DFT results

formula & symmetry & system & theory & remark & result & experiment \\
\hline
Al1 B2 N3 & I4̄m2 & +0.5% biaxial strain in the (001) plane & r²SCAN & - & minimum optical phonon frequency ω_min at the Γ point (imaginary modes negative) 344.9 cm⁻¹; Tr(κL)/3 at 300 K 167.2 W/(m K); κL perpendicular to c at 300 K 193.8 W/(m K); isotopically pure lattice thermal conductivity κ_pure at 300 K, averaged over x, y and z 179.6 W/(m K) & - \\
ordered InP₀.₅Sb₀.₅ & R3m & - & N12 & - & minimum optical phonon frequency ω_min at the Γ point (imaginary modes negative) 28.98 cm⁻¹ & - \\
Cl2 Ga1 I1 & P1̄ & at 2 GPa & MACE-MPA-0+D3(BJ) (machine-learned potential) & - & minimum optical phonon frequency ω_min at the Γ point (imaginary modes negative) 41.48 cm⁻¹ & - \\
O5 Ta2 & Pmmn & -1% biaxial strain in the (001) plane & GGA-PBEsol & - & minimum optical phonon frequency ω_min at the Γ point (imaginary modes negative) 23.01 cm⁻¹; Tr(κL)/3 at 300 K 10.04 W/(m K); isotopically pure lattice thermal conductivity κ_pure at 300 K, averaged over x, y and z 10.04 W/(m K) & O5 Ta2 (phase not stated): thermal conductivity 0.12 W/(m K) (cross-plane, 0.5-2.0 um sputtered film on silicon) \\
Al1 In3 P1 Sb3 & P3m1 & - & PET-MAD-S 1.6 (machine-learned potential) & metallic, and in good metals electrons carry most of the heat; the lattice part leaves out scattering by electrons, so may be too high & minimum optical phonon frequency ω_min at the Γ point (imaginary modes negative) 29.66 cm⁻¹; Tr(κL)/3 at 300 K 7.001 W/(m K); κL perpendicular to c at 300 K 7.628 W/(m K); c-axis component of the lattice thermal conductivity tensor at 300 K 5.748 W/(m K); isotopically pure lattice thermal conductivity κ_pure at 300 K, averaged over x, y and z 7.025 W/(m K) & - \\
Co2 Ni1 Pd1 Zr2 & C2/m & - & HSE & - & minimum optical phonon frequency ω_min at the Γ point (imaginary modes negative) 41.37 cm⁻¹ & - \\
TaNbAg3 & Cmcm & - & PET-OMAD-S (machine-learned potential) & - & minimum optical phonon frequency ω_min at the Γ point (imaginary modes negative) 67.35 cm⁻¹ & - \\
TeP2O6F2 & P-3 & -0.5% biaxial strain in the (0001) plane & rVV10 & - & minimum optical phonon frequency ω_min at the Γ point (imaginary modes negative) 49.46 cm⁻¹ & - \\
pyrite-type PdSe₂ & - & at 16 GPa & GGA-PBEsol & - & minimum optical phonon frequency ω_min at the Γ point (imaginary modes negative) 46.53 cm⁻¹ & - \\
Au1 Bi1 Ca2 & Fm3̄m & -1.5% biaxial strain in the (001) plane & HSE & - & minimum optical phonon frequency ω_min at the Γ point (imaginary modes negative) 37.70 cm⁻¹ & - \\
As1 Cl1 Se1 & P3m1 & at 3 GPa & rVV10 & - & minimum optical phonon frequency ω_min at the Γ point (imaginary modes negative) 115.1 cm⁻¹ & - \\
NaTbO2 & I41/amd & +0.5% biaxial strain in the (001) plane & r²SCAN & - & minimum optical phonon frequency ω_min at the Γ point (imaginary modes negative) 84.56 cm⁻¹ & - \\
Cu3 P1 Y1 & I4mm & - & PET-OMAD-S (machine-learned potential) & - & minimum optical phonon frequency ω_min at the Γ point (imaginary modes negative) 133.5 cm⁻¹ & - \\
orthorhombic LaGaO₃ & - & +4.5% shear strain between [001] and [010] & GGA-PBEsol & - & minimum optical phonon frequency ω_min at the Γ point (imaginary modes negative) 72.91 cm⁻¹ & - \\
ordered Ga₀.₄Al₀.₆P & Cm & on the lattice of Ga2Al3As5 & GGA-PBEsol & - & minimum optical phonon frequency ω_min at the Γ point (imaginary modes negative) 93.71 cm⁻¹; average high-frequency dielectric constant 9.802; isotropically averaged refractive index n(λ → ∞) 3.131 & - \\
SrCa2SiCl2 & Immm & - & r2SCAN+rVV10 & - & minimum optical phonon frequency ω_min at the Γ point (imaginary modes negative) 58.97 cm⁻¹ & - \\